* zirconium diboride (space group P6/mmm, #191), oxygen trapped by the zirconium vacancy, O adjacent to 2 B, relative to the defect-free crystal and gas-phase O2, pure Zr as reservoir for the removed Zr: PBEsol on rescaled r2SCAN geometries (remark: not checked against measurements) solution energy without ZPE correction 5.15 eV, solution energy with zero-point vibrational energy (ZPVE) evaluated at the r2SCAN level 5.20 eV
* Ta2AlC (space group P6_3/mmc, #194), Os_Ta center: PBEsol on r2SCAN geometries (remark: not checked against measurements) dissolution energy of Os with elemental bulk Os and Ta as reference states 2.07 eV
* tungsten mononitride (space group Pm-3m, #221), He_i center, preferred site, He with 6 neighboring N, referenced to gas-phase He: RPBE on rescaled r2SCAN geometries (remark: not checked against measurements) solution energy without ZPE correction 1.75 eV, solution energy with zero-point vibrational energy (ZPVE) evaluated at the r2SCAN level 1.88 eV
* niobium(IV) carbide (space group Fm-3m, #225), boron trapped by the carbon vacancy, B with 6 Nb neighbors, incl. vacancy formation, μ_B from α-B, μ_C from elemental C: PBEsol on rescaled r2SCAN geometries (remark: not checked against measurements; the defect's cell may have distorted, which slightly raises its energy) solution energy without ZPE correction 0.19 eV